DFT results

- SnSiGe2 (R3m), (11-20) surface, 8.2 Å film, hydrogen-capped: LDA (remark: doubtful: it includes the strain energy of another functional's geometry) γ (relative to bulk and molecular H₂) 0.204 J/m^2